With r2SCAN, we obtain for the (103) surface plane of NdCu₂Si₂ (space group I4/mmm, no. 139) a work function φ of 4.0 eV.